crystal  space group  case  functional  remark  900 K Seebeck coefficient when doped to 1e+18 carriers per cubic centimeter [μV/K]  900 K Seebeck coefficient when doped to 1e+19 carriers per cubic centimeter [μV/K]  900 K Seebeck coefficient when doped to 1e+20 carriers per cubic centimeter [μV/K]  900 K Seebeck coefficient when doped to 1e+21 carriers per cubic centimeter [μV/K]
SrCaZnBi2  Cmc21  electrons  HSE06 with spin–orbit coupling  -  -24  -34  -94  -51
Sr2CaWO6  I4/m  electrons  HSE06 with spin–orbit coupling  -  -755  -557  -360  -174
SrLu2O4  Cmcm  holes  r2SCAN with spin–orbit coupling  -  799  600  403  211
Ca4Ta2O9  P-3c1  conduction electrons  HSE06 with spin–orbit coupling  The electrons are so heavy that they may hop rather than move in bands, which the calculation assumes  -846  -647  -449  -251
SrB2S4  R-3  holes  r2SCAN with spin–orbit coupling  -  821  622  424  225
CaAu2F8  I422  conduction electrons  r2SCAN with spin–orbit coupling  -  -819  -621  -423  -226
CaAl4O7  C2/c  holes  HSE06 with spin–orbit coupling  The holes are so heavy that they may hop rather than move in bands, which the calculation assumes  838  639  441  242
Cu3NbTe3S  R3m  holes  r2SCAN with spin–orbit coupling  The undoped crystal's own electrons and holes change the coefficient by 10 μV/K or more up to 10¹⁸ per cm³ at 900 K, and the second set's often at heavier doping and lower temperature too. Those values hang on the gap, and on giving electrons and holes the same relaxation time. r2SCAN usually makes a gap too narrow. HSE06 gives these bands a gap of 1.39 eV  506  375  207  118
cotunnite-type BaH2  -  holes  HSE06 with spin–orbit coupling  -  725  527  330  143
SrNiF6  R-3m  conduction electrons  r2SCAN+U with spin–orbit coupling  -  -892  -693  -495  -295
Ag2CdSiTe2Se2  C2  holes  HSE06 with spin–orbit coupling  -  702  508  316  142
Ba2CaPd3O6  Fmmm  holes  r2SCAN with spin–orbit coupling  -  753  560  361  157
ZnSnP14  Pnma  conduction electrons  r2SCAN with spin–orbit coupling  -  -732  -537  -340  -152
LaSc(BO3)2  R-3  conduction electrons  r2SCAN with spin–orbit coupling  The electrons are so heavy that they may hop rather than move in bands, which the calculation assumes  -919  -721  -523  -324
Ca2Mg2CuP3  P63/mmc  holes  r2SCAN with spin–orbit coupling  The undoped crystal's own electrons and holes change the coefficient by 10 μV/K or more up to 10¹⁹ per cm³ at 900 K, and the second set's often at heavier doping and lower temperature too. Those values hang on the gap, and on giving electrons and holes the same relaxation time. r2SCAN usually makes a gap too narrow. HSE06 gives these bands a gap of 1.15 eV  184  391  213  45
SrMg2As2  P-3m1  conduction electrons  HSE06 with spin–orbit coupling  -  -665  -467  -271  -98